Calculated properties

With LAK, we obtain for amorphous ZrO2 between (001)-oriented TiN electrodes (interface 1) (remark: one small model of the interface; the same calculation in HSE06 failed its lab check) an electron barrier from the Fermi level to the oxide's CBM of 0.73 eV.

Calculations on a stack of amorphous SiO2 between Mo(110) electrodes with 1.8 more O per nm² (interface 2) with r2SCAN (remark: one small model of the interface; the same calculation in HSE06 failed its lab check) yield an electron barrier from the Fermi level to the oxide's CBM of 2.56 eV.

With LAK, we obtain for amorphous HfO2 between (001)-oriented TiN electrodes (interface 1) (remark: one small model of the interface; the same calculation in HSE06 failed its lab check) an electron barrier from the Fermi level to the oxide's CBM of 1.04 eV.

With HSE06, we obtain for a stack of monoclinic HfO2(010) between W(110) electrodes with 5.6 more O per nm² (interface 1) (remark: one small model of the interface; this method failed its lab check) an electron barrier from the Fermi level to the oxide's CBM of 1.46 eV.